DFT results

Cr4AgHgSe8 in F-43m
functional: LDA
E_form: -0.31 eV per atom

LiVSe2 in R3m, No. 160
functional: LDA
average electron effective mass: 0.90 m0

Sn2Pb3Si3 in Amm2, No. 38, +1.5% (001) biaxial strain
functional: r2SCAN
a-axis length: 4.444 angstrom
b-axis lattice constant: 9.087 angstrom
lattice parameter c: 12.57 angstrom
crystal density: 6.172 g cm⁻³
mean NN distance: 2.696 angstrom
shortest Pb–neighbor distance in the first coordination shell: 2.669 angstrom

Lu5Se4O in I4/mmm
functional: HSE06
density of states N(E) averaged over approximately EF ± 0.2 eV: 0.357 states/eV per atom

SmNi3B2 in P6/mmm, No. 191
functional: MACE-MPA-0 (machine-learned potential)
remark: doubtful: it relaxed to a cell whose proportions differ from the given one's by over 8%
minimum optical phonon frequency ω_min at the Γ point (imaginary modes negative): 125.0 cm⁻¹

CoAgSn6 in R-3
functional: SevenNet-0 (machine-learned potential)
average volume per atom: 25.0 A^3/atom

NbRh5 in Cmmm, No. 65
functional: WC
density of states N(E) averaged over approximately EF ± 0.2 eV: 0.829 states/eV per atom

NaSnSb in P6_3mc, No. 186, in the NaGeSb lattice
functional: HSE06
theoretical Eg^dir: 1.785 eV

Cs2NaGaBr6 in Fm-3m, No. 225, in the Cs2NaInBr6 lattice
functional: r2SCAN
theoretical Eg^dir: 1.929 eV

nickel trialuminide in Pmmm, No. 47, -1.6% (001) biaxial strain
functional: r2SCAN
remark: doubtful
strain energy per atom: 1.205 meV per atom

Sn3Pb3C4Ge2 in Pmm2, No. 25
functional: r2SCAN
average volume per atom: 21.3 A^3/atom

Ti4Ir2Si3Ge in Cm, No. 8
functional: PET-OMat-S (machine-learned potential)
VRH shear modulus G: 98.47 GPa
aggregate Young's modulus Y (VRH): 247.5 GPa
highest Γ-point phonon frequency of the simulation cell: 471.2 cm⁻¹
relative energy vs. Amm2 ordering: -0.275 meV per atom
Poisson's ratio (Voigt–Reuss–Hill average): 0.257
polycrystalline longitudinal sound velocity: 6.096 km/s

MnFe8Pd2Ni in Pmm2, No. 25, +2.4% uniaxial deformation along [001]
functional: PBEsol
remark: doubtful
average volume per atom: 11.7 A^3/atom

WO3 in P-421m, +1.5% biaxial strain in the (110) plane
functional: PBEsol
remark: doubtful
mh* (harmonic average over directions): 1.664 m0

Fe2Pt5Ni3 in C2/m, No. 12, -1% uniaxial deformation along [010]
functional: PBEsol+DMFT
largest lasting magnetic moment of any d shell in the paramagnetic regime: 2.647 μB
maximum equal-time d-shell moment: 2.850 μB

lithium hexafluorohafnate in P-31m, No. 162
functional: GW (G0W0@r2SCAN)
theoretical energy gap: 12.12 eV

ZrNi2Ge in P6_3/mmc, No. 194, +2.4% (0001) biaxial strain, out-of-plane dimension fixed
functional: SevenNet-0 (machine-learned potential)
strain energy per atom: 16.70 meV per atom
mean in-plane normal stress in the tension-positive convention: 7.349 GPa

Ba2Cu2PAs in P-6m2
functional: PET-MAD-S 1.6 (machine-learned potential)
remark: without LO-TO splitting
ω_max(Γ): 201 cm⁻¹

Ir2Co2RhAl5 in C2/m, No. 12
functional: PBEsol
density of states N(E) averaged over approximately EF ± 0.2 eV: 0.427 states/eV per atom

Na2CdGeSe3Te in Cm, No. 8
functional: evGW0@PBEsol
theoretical energy gap: 1.74 eV

Fe4Co6NiPd5 in P-1, No. 2
functional: BEEF-vdW
remark: doubtful: it includes the strain energy of another functional's geometry
E_form: 0.11 eV per atom

SrPdCu4 in P-6m2, +1.5% biaxial strain in the (0001) plane
functional: PBEsol
strain energy per atom: 2.517 meV per atom
mean in-plane normal stress in the tension-positive convention: 2.232 GPa

ZnAu2Ga in P6_3/mmc, No. 194, external pressure of 10 GPa
functional: vdW-DF2
average volume per atom: 18.5 A^3/atom

TiRhCoIn in I-4m2, No. 119
functional: PET-OMat-S (machine-learned potential)
bulk modulus B0: 161 GPa

Be2Mg3Se2Te3 in R3m, +2% biaxial strain in the (0001) plane
functional: HSE06
(0001) out-of-plane strain: -1.140 %

YSc2SnC in P4/mmm, No. 123
functional: LAK
density of states N(E) averaged over approximately EF ± 0.2 eV: 0.464 states/eV per atom

CH3N3O2S in P-1, +3% uniaxial strain along [001], other dimensions held
functional: r2SCAN+D3(BJ)
theoretical energy gap: 4.52 eV

triclinic rubrene (C42H28)
functional: SOGGA
remark: doubtful
average electron effective mass: 5.49 m0

Ga3TiSn2N2 in P3m1, on the lattice of Sc3TiSn2N2
functional: HSE06
density of states N(E) averaged over approximately EF ± 0.2 eV: 0.269 states/eV per atom

TaNb6Co6 in R-3m, No. 166, -0.75% (10-10) biaxial strain
functional: PBEsol
density of states N(E) averaged over approximately EF ± 0.4 eV: 1.038 states/eV per atom
strain energy per atom: 2.392 meV per atom
mean in-plane normal stress in the tension-positive convention: -3.466 GPa

lithium tetraselenophosphate in Pmn2_1, No. 31, -2.4% (010) biaxial strain
functional: PBEsol
remark: doubtful
mh* (harmonic average over directions): 1.215 m0

Cu4Sc4Se7S in Imm2, No. 44
functional: WC
remark: doubtful: it includes the strain energy of another functional's geometry
E_form: -0.97 eV per atom